DFT results

1. ordered GeS0.5Te0.5 (No. 160), (10-10) in-plane biaxial strain of +1.5%: MACE-MPA-0 (machine-learned potential) strain energy per atom 1.279 meV per atom, mean biaxial stress (tension positive) 0.561 GPa
2. Pt2CuAl6 (No. 139), (001) in-plane biaxial strain of +1.5%: EAM (force field) strain energy per atom 1.544 meV per atom, mean biaxial stress (tension positive) 0.963 GPa